Computed values

- (110) Fe3 Mn3 Ni4 surface [P4/mmm], slab thickness = 5.2 Å: HISS work function φ 4.11 eV